Computed values

1. amorphous InGaZnO₄ cooled from the melt at 270 K/ps, In atom (bonded to 4 O; 3.04 Å from the defect) at interstitial H (charge +1; as a hydroxyl; nearest metals Ga at 2.6 Å, Zn at 2.7 Å, In at 2.7 Å, In at 3.0 Å and In at 3.0 Å): LAK on r²SCAN geometries (remark: such values missed their lab check, which had only other elements; a learned potential made the glass; includes a lasting rearrangement of the glass; the sign means little, as η is near 1) ¹¹⁵In NMR quadrupolar coupling parameter C_Q 127 MHz